{"compound": "reaction 3/2 Zn(C2H5)2(g) + RuOF4(g) → Ru(s) + 3/2 ZnF2(g) + 1/2 CF2O(g) + 5/2 C2H6(g) + 1/2 CO(g)", "method": "ωB97M(2) with measured sublimation enthalpies", "remark": "the same calculation in ωB97M-V missed its lab check", "reaction enthalpy at 298 K [eV]": -6.39}
{"compound": "the reaction MoO2Br2(g) + 2 NH3(g) → Mo(s) + N2(g) + 2 HBr(g) + 2 H2O(g)", "method": "ωB97M(2) with measured sublimation enthalpies", "remark": "the same calculation in ωB97M-V missed its lab check", "reaction enthalpy at 298 K [eV]": 1.02}
{"compound": "reaction Rh(acac)(CO)2(g) + 3 (CH3)2NNH2(g) → Rh(s) + 3 CH3NCH2(g) + 3 HCN(g) + 4 CO(g) + 13/2 H2(g)", "system": "acac: acetylacetonate", "method": "ωB97M-V with measured sublimation enthalpies", "remark": "this method missed its lab check", "reaction enthalpy at 298 K [eV]": 6.48}